Calculated properties

Crystal  Symmetry  Theory  Formation energy from the elements [eV per atom]  lab value
Ni3B  Pnma  r2SCANh  -0.2  formation enthalpy = -88.9 kJ/mol (orthorhombic, 298 K)
Ca2ZnSi2O7  P-421m  r2SCAN+rVV10  -3.0  -